Computed values

Task: estimate the optB86b-vdW on r2SCAN geometries result for magnesium impurity atoms dissolved in ZrN (Fm3̄m) (Δμ_i ≤ 0 and vacancy E_f ≥ 0 as the only bounds on the rich limits, no limits from other compounds) (remark: the same calculation in r2SCAN missed its lab check).
Answer: equilibrium activation energy for diffusion by the Zr vacancy mechanism, relative to its most stable site (Zr-rich limit) 6.95 eV and equilibrium E_a for Zr-vacancy-assisted diffusion from the ground-state site, N-rich 4.13 eV

Q: What does RPBE on r2SCAN geometries give for dissolved In in ZrB2 (P6/mmm) (rich limits set by the pure elements or spontaneous vacancies, ignoring other compounds) (remark: the same calculation in r2SCAN missed its lab check; may not be converged with the cell's size; this route is in doubt)?
A: The equilibrium activation energy for diffusion by the Zr vacancy mechanism, relative to its most stable site (Zr-rich limit) is 10.32 eV and the equilibrium E_a for Zr-vacancy-assisted diffusion from the ground-state site, B-rich is 6.95 eV.

Task: estimate the RPBE on r2SCAN geometries result for rhodium impurity atoms dissolved in ZrC (Fm3̄m) (Δμ_i ≤ 0 and vacancy E_f ≥ 0 as the only bounds on the rich limits, no limits from other compounds) (remark: the same calculation in r2SCAN missed its lab check; this route is in doubt).
Answer: equilibrium activation energy for diffusion by the Zr vacancy mechanism, relative to its most stable site (Zr-rich limit) 9.73 eV and equilibrium E_a for Zr-vacancy-assisted diffusion from the ground-state site, C-rich 8.83 eV

Task: estimate the optB86b-vdW on r2SCAN geometries result for niobium impurity atoms dissolved in ZrSi₂ (Cmcm) (Δμ_i ≤ 0 and vacancy E_f ≥ 0 as the only bounds on the rich limits, no limits from other compounds) (remark: the same calculation in r2SCAN missed its lab check).
Answer: equilibrium activation energy for diffusion by the Zr vacancy mechanism, relative to its most stable site (Zr-rich limit) 9.07 eV and equilibrium E_a for Zr-vacancy-assisted diffusion from the ground-state site, Si-rich 6.52 eV